DFT results

crystal & symmetry & functional & compression modulus [GPa] & observed \\
\hline
Sc3Ga2AlN6 & Cm, monoclinic & SevenNet-l3i5+D3(BJ) (machine-learned potential) & 206 & - \\
ZrSSe & P-3m1, trigonal & PET-OMat-S+D3(BJ) (machine-learned potential) & 39 & - \\
SnSi2Ge3 & Imm2, orthorhombic & SevenNet-0 (machine-learned potential) & 56 & - \\
MgHfHg6 & P-6m2, hexagonal & PET-OMat-S (machine-learned potential) & 59 & - \\
Pb4SSeTe2 & P2/m, monoclinic & PET-MAD-S 1.6 (machine-learned potential) & 45 & - \\
SnSF2 & P4/mmm, tetragonal & r2SCAN & 69 & - \\
anatase HfO2 & - & PBEsol & 197 & HfO2 (PbCl2 type, Pnma): bulk modulus = 340 GPa \\
MgHf2Nb & Pmm2 & PET-OMAD-S (machine-learned potential) & 93 & - \\
Cr3GaP & Pm-3m, cubic & LDA & 117 & - \\
cubic RbGeBr3 & Pm-3m, cubic & PBE & 23 & - \\
Pb2SnTiO6 & P4mm, tetragonal & PBEsol & 122 & - \\
MoNi3Ge2Si2 & Pm & MACE-MPA-0 (machine-learned potential) & 142 & - \\